PBEsol ΔSCF on r2SCAN+rVV10 geometries run on hydroxylated m-HfO₂(1̄11) with terminal and bridging OH coverages of 2.3 and 2.3 nm⁻², surface Hf atom (bonded to 6 O, and to Se of the adsorbate; 1.8 Å below the adsorbate-free surface's top heavy atom) beside intact adsorbed H2Se, 0.76 nm⁻² coverage (remark: its lab check passed, but had no case like this; at best metastable, as a reacted form is lower; less sure for a transition metal in a compound) finished: core-level Hf 4f7/2 binding-energy shift (relative to the substrate's own line) = 0.12 eV